MnPt5Cu2 [I4/mmm, No. 139]
functional: r2SCAN meta-GGA
G-modulus: 82.5 GPa
Young's modulus E: 220 GPa
Poisson's ratio ν: 0.33
volumetric mass density: 16.9 g/cm³
bulk modulus: 218 GPa
elastic anisotropy (universal index): 0.54